DFT results

1. Na2Ti3O7 (P21/m): HSEsol (remark: the highest of several in any direction) ωLO(q → 0) 995 cm⁻¹
2. cubic FeNaCs2Cl6: r2SCAN+D3 (remark: the highest of several; with HSE06's ε∞) ωLO(q → 0) 300 cm⁻¹
3. sulvanite Cu3VS4 (P-43m): HSEsol (remark: the highest of several) ωLO(q → 0) 484 cm⁻¹
4. wittichenite Cu3BiS3: revPBE+D3 (remark: it relaxed far from the starting structure; the highest of several in any direction) ωLO(q → 0) 372 cm⁻¹
5. inverse spinel Fe2NiO4 (Imma): PBE+U (remark: the highest of several in any direction) ωLO(q → 0) 652 cm⁻¹
6. orthorhombic PdSe2: hybrid DFT (HSE06) (remark: the highest of several in any direction) ωLO(q → 0) 266 cm⁻¹
7. chalcopyrite SnZnP2 (I-42d): r2SCAN+D3 (remark: the highest of several in any direction) ωLO(q → 0) 366 cm⁻¹
8. pyrophanite (TiMnO3): revPBE (remark: the highest of several in any direction) ωLO(q → 0) 657 cm⁻¹